| formula | symmetry | system | theory | remark | result |
|---|---|---|---|---|---|
| Σ41 (443)[1-10] symmetric tilt grain boundary in CsCl-type RuAl | - | - | r²SCAN + Landauer transport | this method missed its lab check on pure metals' clean boundaries | specific resistance (resistance × area) 1.34 fΩ m²; average probability of electron reflection 65.0 %; area-normalized Landauer conductance 0.4865 ×10¹⁵ S/m² |
| hexagonal Ru | P63/mmc, No. 194 | hop of a single Pt impurity into an adjacent Ru vacancy, 2.7 Å hop along (1, 1, 0) in fractional coordinates | RPBE | not checked against measurements | forward hop barrier 2.03 eV |
| antiparallel bilayer ZrSe2 with AbC AcB stacking | - | under a normal load of 8 GPa, stacking sequence read from the bottom, uppercase = anion | optB86b-vdW | not checked against measurements; sensitive to the choice of valence shells | interlayer gap Δz between the interfacial atomic planes 2.533 angstrom |
| dissociative electron attachment to gas-phase WOS yielding WS⁻ + O | - | - | CCSD(T)//ωB97X-D3(BJ) | not checked against measurements; some of this molecule's thresholds have a large triples correction; a ground state's spin is unsure | 0 K thermochemical threshold energy 5.43 eV |
| cubic perovskite SrTiO3 | - | Mg_Ti defect | DD-RSH-CAM | - | (2-/0) CTL above the VBM 1.08 eV; (2-/0) CTL below the CBM 3.19 eV |
| O dangling bond on a single Si near the SiO2/Si(001) interface (model 2) | - | 3.4 Å into the amorphous SiO2 from interface 2, total charge 0, reaction: O-H + H′2 → O-H′ + HH′ | RPBE | one path at one site in one model; the same calculation in HSE06 missed its lab check | E_a (forward) 2.44 eV; reverse barrier 2.48 eV; energy of reaction (final minus initial state) -0.04 eV |
| amorphous InGaO_x (In/Ga = 1/1) | - | Ga atom (neighbours O at 1.83, 1.85, 1.86 and 1.87 Å; nearest metal Ga at 2.94 Å), quenched structure 4, no defects | HSE06 ΔSCF on r²SCAN geometries | not checked against measurements; a learned potential made the glass | Ga 2p binding energy relative to the average for gallium in the defect-free film 0.21 eV |
| bare Au(100) following bromine adsorption, 5.9 × 10¹⁴ cm⁻² Br added | - | removal of one surface atom as AuBr(g), 1.34 nm² supercell | rev-vdW-DF2//r²SCAN+rVV10 | not checked against measurements; an upper bound | ΔE_rem (minimum over sites found, any ligands supplied by the surface) 3.12 eV |
| orthorhombic Si2N2O | Cmc21, No. 36 | (H_i + H_i) complex, charge +1, spin 1/2, about C1 symmetry, nucleus: O with 2 Si at 1.62 to 1.63 Å, 2.42 Å from the atom with the most spin | HSE | this charge is never the stable one | ¹⁷O isotropic hyperfine coupling constant -16.3 MHz; axial component of the ¹⁷O hyperfine tensor, (A∥ − A_iso)/2 -4.04 MHz; e²qQ/h for ¹⁷O -5.31 MHz; electric field gradient asymmetry parameter 0.17; net spin within the atom's Voronoi cell 0.022 electrons; site-projected net spin of s character (PAW sphere) 0.002 electrons |
| the Al vacancy on Al/Sc-terminated L12 Al3Sc(100) | - | ideal cut, lowest-energy termination | r²SCAN + transition-state theory with r²SCAN vibrations | this method missed its lab check on pure metals' adatoms; uses lower magnetic states in which it wasn't relaxed | log10 of the defect diffusivity in cm²/s at 300 °C -22.6; common logarithm of the surface mass-transport product δD (cm³/s) in stoichiometric material at 100 °C -58.1; common logarithm of the surface mass-transport product δD (cm³/s) in stoichiometric material at 300 °C -40.1; common logarithm of the surface mass-transport product δD (cm³/s) in stoichiometric material at 400 °C -35.1 |
| metal-insulator-metal stack (amorphous Al2O3, TaN(001) electrodes, O excess of 4.8 atoms/nm²) | - | O atom (bonded to 3 Al at 1.81 to 1.86 Å; 5.1 Å into the amorphous Al2O3 from the electrode's outer plane) in a stack | r²SCAN ΔSCF | atoms' shifts narrowly missed their lab check; one small model of the interface; the stack has a lower, rebuilt form; the shift's zero is unsure by a few tenths of an eV | oxygen 1s binding energy minus its average over the amorphous Al2O3 region 3 to 5.5 Å away from the metal 0.15 eV |
| Pca2_1 HfO2:(Al,Sc) with 3.12% Al and 3.12% Sc on the cation sublattice and 1.56% charge-compensating V_O on the O sublattice | - | σ = 0, Hf30AlScO63 SQS (one configuration), homogeneous P reversal through P4_2/nmc | GGA-PBEsol | not checked against measurements | ferroelectric switching barrier 62.2 meV per formula unit; energy difference between the reversed and initial states at fixed dopant positions 18.2 meV per formula unit; ferroelectric polarization P_s along c, half of the total reversal 2P_s 49.9 μC/cm² |
| an adatom of Ti on free-standing monolayer MoS2 (2H) under 4% biaxial tension | - | - | r²SCAN+rVV10 | - | thermodynamically stable charge state with the Fermi level at mid-gap 0.00 e |
| tetragonal Mo3B2 | P4/mbm, No. 127 | r2SCAN-optimized geometry | HSE06 + Boltzmann transport with a constant mean free path | the same calculation in r2SCAN missed its lab check | apparent Hall density at T = 295 K based on the magnitude of the average R_H 6.05 ×10²² cm⁻³; Hall mobility per nm of mean free path at 295 K 1.17 cm²/(V s) |
| amorphous Si3N4 with 4.3 NH2 and 4.3 NH per nm² | - | reaction Ru(C6H6)(chd) → Ru(C6H6)* + chd (Ru(C6H6)(chd) = (benzene)(1,3-cyclohexadiene)ruthenium) at a full inhibitor layer of acetylacetone (enol) (bound by Hacac + NH2* → C5H7O2* + NH3; 3.4 per nm²), 1.16 nm² cell, gas at 10 Pa | transition-state theory on r²SCAN+rVV10 | not checked against measurements; a structure isn't fully relaxed; from a constrained structure, not a true saddle; its edge-sharing tetrahedra may be unusually reactive; one patch of a glass that a learned potential made; other bonds change too; the final products' energy is unknown; the slab has a lower form; with estimated vibrations | log10 of the site-normalised net rate (s⁻¹) at 150 °C, parallel reactions not considered -80.0; log10 of the site-normalised net rate (s⁻¹) at 250 °C, parallel reactions not considered -64.9; log10 of the site-normalised net rate (s⁻¹) at 350 °C, parallel reactions not considered -54.6 |
| amorphous InGaZnO4 of low density (5.53 g/cm³) | - | O atom (bonded to 2 Ga and 1 Zn at 1.82 to 2.01 Å), defect-free, quenched sample 7 | LAK on r²SCAN geometries | such values missed their lab check; a learned potential made the glass | ¹⁷O quadrupole coupling constant (C_Q) 5.36 MHz |
| single Cu adatom on fluorinated α-Al2O3(0001), with 15.3 bridging F per nm² | - | adsorption only, no surface reaction | GGA-PBEsol | the same calculation in r2SCAN+rVV10 missed its lab check | adatom binding energy E_b, free-atom reference (positive = bound) 0.02 eV |
| C11b MoSi2 (321) twin boundary | - | - | RPBE | not checked against measurements | interfacial work of separation 2.77 J/m² |
| Si0.5Ge0.5(100)-(2×1), with one F on each dimer atom | - | etch step (*Ge)2(*SiF)GeF + HF(g) → (*Ge)(*SiF)GeF2 + *GeH (HF breaking the Ge-Ge back bond), 1.22 nm² cell | r²SCAN+rVV10 | this method missed its lab check on barriers; one random arrangement of the alloy | activation energy from the adsorbed state 1.69 eV; E_TS − E_separated reactants 1.11 eV; reverse barrier 1.09 eV |
| clean (100) surface of TiN | - | C atom (bonded to 2 H, C and Ga, and to Ti of the surface; one of 2 alike) of intact adsorbed GaEt3, 0.86 nm⁻² coverage | r²SCAN+rVV10 | - | internuclear distance of the carbon-hydrogen bond 1.10 angstrom; interatomic distance between bonded C atoms 1.53 angstrom; internuclear distance of the carbon-gallium bond 2.03 angstrom; C–Ti(surf) bond length 2.72 angstrom; vertical distance above the highest heavy atom of the adsorbate-free surface 2.6 angstrom |
| cation-codoped polar orthorhombic HfO2 containing Al (6.25% of cation sites) and V (6.25% of cation sites) | - | fully relaxed (zero stress), one Hf28Al2V2O64 SQS realization, single ferroelectric domain, Voigt axes 1 ∥ long lattice vector and 3 ∥ P counted from fluorite | r²SCAN+rVV10 | not checked against measurements | d33,f with in-plane substrate clamping, along c -4.75 pm/V |
| α-cristobalite SiO2 (101) with silanol number α_OH = 4.9 nm⁻² (single silanols) | - | C atom (bonded to 2 H, C and Ga; one of 3 alike) of intact adsorbed GaEt3, 0.61 nm⁻² coverage | r²SCAN ΔSCF on r²SCAN+rVV10 geometries | its lab check passed, but had no case like this | C 1s BE (vs. E_vac of the adsorbate-free surface, one-point calibration to experiment) 288.83 eV |
| gaseous Mo(cod)(CO)3⁺ | - | doublet, cation of: tricarbonyl(1,5-cyclooctadiene)molybdenum | ωB97X-D3(BJ) | - | net atomic charge of molybdenum in the Hirshfeld scheme 0.38 e; Hirshfeld charge on the 1,5-cyclooctadiene ligand 0.49 e; least positive Hirshfeld partial charge among the CO ligands -0.04 e; most positive carbonyl ligand charge (Hirshfeld) 0.08 e; Hirshfeld ρ_s(Mo) 0.71; Hirshfeld spin population on the 1,5-cyclooctadiene ligand 0.08 |
| Al | Fm-3m | W on Al's site | r²SCAN | the same calculation in PBEsol missed its lab check | relaxation volume -3.0 Å³; rate of change of formation energy with (111) in-plane biaxial tensile strain 20 meV/%; formation energy change per unit tensile strain under [100] uniaxial stress 6 meV/% |